Within WC, PbSi4C5 (R3m) is found to have a harmonic mean of the directional hole effective masses of 0.618 m_e.